DFT results

DFT (PBEsol) gives GeSi₅ [P3m1] a calculated lowest direct band-gap energy E_dir of 1.374 eV.